Simulation summary

According to r²SCAN+rVV10, LaZn(100) on a TaVO5(100) substrate has a minimum distance across the interface d_min of 2.05 Å and an interface dipole potential of -3.12 eV.